- InZn₂AgPo₄ [I-42m], (102) surface plane: r²SCAN (remark: on (102), next to Po and Zn) barrier to splitting gaseous H2 in r2SCAN 1.377 eV, transition-state energy for splitting H2 in r2SCAN 1.38 eV, energy of H2's fragments side by side in r2SCAN 1.10 eV
- AlNb₃C₂ [P6₃/mmc], (0001) surface plane: r²SCAN (remark: on the Nb side of (0001), with the saddle 0.60 eV below the gas) barrier to splitting gaseous H2 in r2SCAN 0 eV
- TiCa₂O₄ [P4₁22], (110) surface plane: r²SCAN (remark: on (110), next to Ca and O) barrier to splitting gaseous H2 in r2SCAN 0.042 eV, barrier to splitting adsorbed H2 in r2SCAN 0.19 eV, transition-state energy for splitting H2 in r2SCAN 0.04 eV, energy of H2's fragments side by side in r2SCAN -0.21 eV
- Ga₃CuAs₂Te₂ [P-4m2], (001) surface plane: r²SCAN (remark: on (001), next to Cu and Te) barrier to splitting gaseous H2 in r2SCAN 1.678 eV, energy of H2's fragments side by side in r2SCAN 1.62 eV, transition-state energy for splitting H2 in r2SCAN 1.68 eV
- antiperovskite Ca3BiN [Pm-3m], (110) surface: the study of a molecule's splitting in DFT (r²SCAN, on a path from the gas that only a learned potential relaxed) (remark: on (110)) barrier to splitting gaseous H2 in r2SCAN 0 eV
- MgGd₃O [Pm-3m], (100) surface plane: r²SCAN (remark: on the Gd2O side of (100), with the saddle 0.05 eV below the gas) barrier to splitting gaseous H2 in r2SCAN 0 eV
- ScBiS₃ [Pnma], (001) surface plane: r²SCAN (remark: on (001), next to Bi and S) barrier to splitting gaseous H2 in r2SCAN 1.666 eV, barrier to splitting adsorbed H2 in r2SCAN 1.72 eV, transition-state energy for splitting H2 in r2SCAN 1.67 eV, energy of H2's fragments side by side in r2SCAN 1.35 eV
- HfGe₂ [Cmcm], (010) surface plane: r²SCAN (remark: on (010), next to Ge and Hf) barrier to splitting gaseous H2 in r2SCAN 0.56 eV, barrier to splitting adsorbed H2 in r2SCAN 0.64 eV, transition-state energy for splitting H2 in r2SCAN 0.56 eV, energy of H2's fragments side by side in r2SCAN 0.47 eV